Calculated properties

| formula | symmetry | system | theory | remark | result |
|---|---|---|---|---|---|
| monoclinic HfO2 | - | Si atom occupying a Hf lattice site next to a vacancy on the Hf sublattice | HSE06 | the host may rearrange around Si_Hf–v_Hf(0); Si_Hf–v_Hf can rearrange into a lower defect; v_Hf(+1) can rearrange into a lower defect; the host may rearrange around v_Hf(+1); a lower state of v_Hf(+1) may be missing | E_b (positive means attraction) for Fermi level at the host's own trapped hole's level -0.21 eV |
| diamond cubic Si | Fd-3m | N in an interstitial position next to N in an interstitial position | r²SCAN | - | E_b (positive means attraction) for N_i (q = 0) + N_i (q = 0) → (N_i–N_i) (q = 0) 3.86 eV |
| ordered Hf0.5Zr0.5O2 | Pc | Y atom occupying a Hf lattice site next to an Y atom occupying a Zr lattice site, atomically ordered alloy | HSE06 | - | E_b (positive means attraction) for Y_Hf (q = 0) + Y_Zr (q = 0) → (Y_Hf–Y_Zr) (q = 0) 0.53 eV; E_b (positive means attraction) for Y_Hf (q = -1) + Y_Zr (q = -1) → (Y_Hf–Y_Zr) (q = -2) -0.12 eV |
| 4H-CSi | - | P atom occupying a C lattice site next to F in an interstitial position | HSE06 | P_C–F_i(+2) is lower with its parts further apart | E_b (positive means attraction) for Fermi level at the valence band maximum -0.61 eV |
| monoclinic Ga2O3 | - | Ge atom occupying a Ga lattice site next to a S atom occupying an O lattice site | PBE0 | Ge_Ga–S_O(+5) may not be converged; the host may rearrange around Ge_Ga–S_O(+5); S_O(+4) may not be converged; the host may rearrange around S_O(+4) | E_b (positive means attraction) for Ge_Ga (q = +1) + S_O (q = +4) → (Ge_Ga–S_O) (q = +5) -1.63 eV |
| monoclinic ZrO2 | P21/c | Hf on Zr's site next to Mg on Zr's site | PBE0 | the host may rearrange around Hf_Zr–Mg_Zr(+1); the host may rearrange around Mg_Zr(+1) | E_b (positive means attraction) for Hf_Zr (q = 0) + Mg_Zr (q = +1) → (Hf_Zr–Mg_Zr) (q = +1) 0.01 eV |
| α-Al2O3 | R-3c | C atom occupying an Al lattice site next to a Mg atom occupying an Al lattice site | r²SCAN | C_Al–Mg_Al(-4) has rearranged away from the named sites; the host may rearrange around C_Al–Mg_Al(-4); C_Al–Mg_Al(-4) may not be converged; the host may rearrange around C_Al(-3) | E_b (positive means attraction) for C_Al (q = -3) + Mg_Al (q = -1) → (C_Al–Mg_Al) (q = -4) -0.83 eV |
| HfO4Si | I4_1/amd | vacancy on the Hf sublattice next to H in an interstitial position | r²SCAN | the host may rearrange around v_Hf–H_i(+2); the host may rearrange around v_Hf(+1) | E_b (positive means attraction) for V_Hf (q = +1) + H_i (q = +1) → (V_Hf–H_i) (q = +2) 1.51 eV |
| rutile SnO2 | P42/mnm | Al on Sn's site next to Ta on Sn's site | PBE0 | - | E_b (positive means attraction) for Al_Sn (q = 0) + Ta_Sn (q = +1) → (Al_Sn–Ta_Sn) (q = +1) 0.13 eV; E_b (positive means attraction) for Al_Sn (q = -1) + Ta_Sn (q = +1) → (Al_Sn–Ta_Sn) (q = 0) 0.50 eV |
| alpha-OSn | P4/nmm | F atom occupying an O lattice site next to an In atom occupying a Sn lattice site | HSE06 | - | E_b (positive means attraction) for F_O (q = +1) + In_Sn (q = -1) → (F_O–In_Sn) (q = 0) 0.37 eV |
| cubic InP | F-43m | Be atom occupying an In lattice site next to a vacancy on the In sublattice | HSE06 | Be_In–v_In(0) can rearrange into a lower defect; the host may rearrange around Be_In–v_In(0); Be_In–v_In can rearrange into a lower defect; v_In(0) can rearrange into a lower defect; the host may rearrange around v_In(0); v_In can rearrange into a lower defect | E_b (positive means attraction) for Fermi level at the valence band maximum 2.03 eV; E_b (positive means attraction) for neutral pair from neutral constituents 2.03 eV |
| wurtzite GaN | P63mc | As on N's site next to Mn on Ga's site | HSE06 | - | E_b (positive means attraction) for Fermi level at the valence band maximum 0.73 eV; E_b (positive means attraction) for Fermi level in the middle of the gap 0.89 eV; E_b (positive means attraction) for Fermi level at the conduction band minimum 0.01 eV; E_b (positive means attraction) for neutral pair from neutral constituents 0.89 eV |
| wurtzite OZn | - | F atom occupying an O lattice site next to a Ga atom occupying a Zn lattice site | PBE0 | - | E_b (positive means attraction) for F_O (q = +1) + Ga_Zn (q = +1) → (F_O–Ga_Zn) (q = +2) -0.90 eV |
| C-type O3Y2 | - | Zr atom occupying an Y lattice site next to a vacancy on the Y sublattice | HSE06 | - | E_b (positive means attraction) for Zr_Y (q = +1) + V_Y (q = -3) → (Zr_Y–V_Y) (q = -2) 1.07 eV |
| C | Fd-3m | As on C's site next to O on C's site | r²SCAN | - | E_b (positive means attraction) for As_C (q = +1) + O_C (q = +1) → (As_C–O_C) (q = +2) -0.11 eV; E_b (positive means attraction) for As_C (q = +1) + O_C (q = 0) → (As_C–O_C) (q = +1) 1.36 eV |
| zinc-blende SiGe | F-43m | P on Ge's site next to Sb on Si's site, an ordered alloy | r²SCAN | P_Ge–Sb_Si(+2) can rearrange into a lower defect | E_b (positive means attraction) for P_Ge (q = +1) + Sb_Si (q = +1) → (P_Ge–Sb_Si) (q = +2) -0.51 eV |